Computed values

| compound | space group | system | method | remark | γ<sub>surf</sub> [J/m2] |
|---|---|---|---|---|---|
| ZnGePAs(0 1 0) slab | Cc | d<sub>slab</sub> = 11.8 Å | GGA-PBEsol | - | 0.77 |
| ScAuZnIn(1 1 0) slab | F-43m | d<sub>slab</sub> = 9.4 Å | HSE | doubtful: it includes the strain energy of another functional's geometry | 0.93 |
| MgZrSb<sub>2</sub>(10-10) slab | P-3m1 | d<sub>slab</sub> = 7.1 Å | GGA-PBEsol | - | 0.89 |
| La<sub>3</sub>ScO<sub>6</sub>(0 1 0) slab | Amm2 | d<sub>slab</sub> = 4.7 Å | HSE12s+SOC | doubtful: it includes the strain energy of another functional's geometry | 2.12 |
| RhSn(10-10) slab | P6<sub>3</sub>/mmc | d<sub>slab</sub> = 10.1 Å | GGA-PBEsol | - | 1.29 |
| MgZn<sub>3</sub>Se<sub>3</sub>Te(11-20) slab | R3m | d<sub>slab</sub> = 4.1 Å | GGA-PBEsol | - | 0.31 |
| NaCuZrTe3 | Pnma | (001) surface, 5.4 Å film | PET-MAD-S 1.6 (machine-learned potential) | - | 0.23 |
| Mg4ZnSe5 | R3m | (11-20) surface, 8.3 Å film | LDA | doubtful: it includes the strain energy of another functional's geometry | 0.59 |
| caesium manganese bromide (CsMnBr<sub>3</sub>) | P6<sub>3</sub>/mmc | (10-10) surface, d<sub>slab</sub> = 6.5 Å | r2SCAN+rVV10 | not the ground state; doubtful: it includes the strain energy of another functional's geometry | 0.17 |
| CsLiTeCl<sub>6</sub>(11-20) slab | P312 | d<sub>slab</sub> = 9.9 Å | GGA-PBEsol | - | 0.24 |
| Bi<sub>3</sub>Se<sub>3</sub>O(0001) slab | P6<sub>3</sub>/m | d<sub>slab</sub> = 12.1 Å | HSE | doubtful: it includes the strain energy of another functional's geometry | 0.16 |
| CaCu2O3 | Pmmn | (100) surface, 8.1 Å film | SG4 | doubtful: it includes the strain energy of another functional's geometry | 0.58 |
| Ruddlesden-Popper Rb<sub>3</sub>Cd<sub>2</sub>Cl<sub>7</sub>(1 0 0) slab | - | d<sub>slab</sub> = 7.8 Å | r2SCAN+D4 | - | 0.24 |
| Mg<sub>2</sub>Cd<sub>3</sub>Se<sub>2</sub>Te<sub>3</sub>(1 0 0) slab | I-4m2 | d<sub>slab</sub> = 8.9 Å | GGA-PBEsol | - | 0.32 |
| barium trisulfide (BaS<sub>3</sub>) | Aea2 | (1 0 0) surface, d<sub>slab</sub> = 3.4 Å | r²SCAN | - | 0.33 |
| magnesium ditelluride (MgTe<sub>2</sub>) | Pnnm | (0 1 0) surface, d<sub>slab</sub> = 14.1 Å | LDA | doubtful: it includes the strain energy of another functional's geometry | 0.42 |
| ScTi<sub>2</sub>Zn<sub>6</sub>(10-10) slab | P6/mmm | d<sub>slab</sub> = 19.1 Å | r2SCAN+rVV10 | - | 1.97 |
| Mn2Rh3Si | Cmmm | (010) surface, 12.6 Å film | r²SCAN | doubtful: it includes the strain energy of another functional's geometry | 1.90 |
| SnSe | I4/m | (100) surface, 11.4 Å film | r2SCAN+rVV10 | doubtful: it includes the strain energy of another functional's geometry | 0.14 |
| UNi2P2 | I4/mmm | (100) surface, 7.4 Å film | HSE | doubtful: it includes the strain energy of another functional's geometry | 1.74 |
| Ni<sub>3</sub>Si<sub>4</sub>(11-20) slab | R-3m | d<sub>slab</sub> = 3.6 Å | r²SCAN | - | 1.66 |
| Sn<sub>3</sub>BiTe<sub>4</sub>(10-10) slab | R-3m | d<sub>slab</sub> = 6.6 Å | HSE | doubtful: it includes the strain energy of another functional's geometry | 0.21 |
| barium fluorotitanate (BaTiF<sub>6</sub>) | R-3m | (11-20) surface, d<sub>slab</sub> = 11.1 Å | r²SCAN | - | 0.27 |
| cobalt digermanide (CoGe<sub>2</sub>) | I4/mcm | (1 0 1) surface, d<sub>slab</sub> = 3.8 Å | HSEsol | doubtful: it includes the strain energy of another functional's geometry | 1.25 |
| MnFe<sub>3</sub>(1 1 0) slab | P4/mmm | d<sub>slab</sub> = 7.8 Å | GGA-PBEsol | - | 3.05 |
| La<sub>4</sub>HfAs<sub>5</sub>(1 0 0) slab | I4 | d<sub>slab</sub> = 9.4 Å | r²SCAN | - | 0.93 |
| MgInBi(0 1 0) slab | Pnma | d<sub>slab</sub> = 10.0 Å | GGA-PBEsol | - | 0.50 |
| IrRh<sub>3</sub>(1 0 0) slab | I4/mmm | d<sub>slab</sub> = 7.6 Å | PET-MAD-S 1.6 (machine-learned potential) | - | 2.72 |
| Ca5Pd4Au | P4/mmm | (110) surface, 9.9 Å film | HSE | doubtful: it includes the strain energy of another functional's geometry | 0.69 |
| V<sub>2</sub>MoB<sub>4</sub>(1 0 0) slab | Immm | d<sub>slab</sub> = 4.5 Å | PET-OMat-S (machine-learned potential) | - | 3.39 |
| Cu2InAlSe4 | I-42m | (100) surface, 11.3 Å film | PET-OMat-S (machine-learned potential) | - | 0.60 |
| ScAsS(1 0 0) slab | P4/nmm | d<sub>slab</sub> = 10.9 Å | LDA | doubtful: it includes the strain energy of another functional's geometry | 0.97 |